First-principles data

1. ScGaAlN$_{3}$(010) surface in Imm2, No. 44, 8.8 Å film: optB88-vdW electron affinity χ 2.7 eV
2. NbNiSi(101) surface in P4$_{2}$/mmc, No. 131, 13.2 Å film: DFT-LDA DOS within ~0.2 eV of E$_{F}$ 0.933 states/eV per atom
3. Sn$_{2}$GePb in P3m1, No. 156: r2SCAN+rVV10 DOS within ~0.4 eV of E$_{F}$ 0.158 states/eV per atom
4. RhIrO$_{4}$(100) surface in Cmmm, No. 65, 9.6 Å film: DFT (PBE) DOS within ~0.2 eV of E$_{F}$ 0.730 states/eV per atom
5. HfTiS4 in Pc: DFT (PBEsol) (remark: doubtful) effective mass of electrons 1.23 mₑ
6. GeSb2Te4 in R-3m, (10-11) surface, 11.0 Å film: DFT (PBEsol) surface energy per unit area 0.3 J/m²
7. TaNbN$_{2}$ in P$\bar{6}$m2, No. 187, neutral $\mathrm{Nb_{Ta}}$, 48-atom cell, from the pure elements: r2SCAN meta-GGA formation energy E$_{f}$ -0.2 eV
8. Sn$_{4}$GeSi$_{4}$C$_{3}$ in Cm, No. 8: MACE-MPA-0 (machine-learned potential) (remark: doubtful: it relaxed to a cell whose proportions differ from the given one's by over 8%) formation energy from the elements 0.4 eV atom⁻¹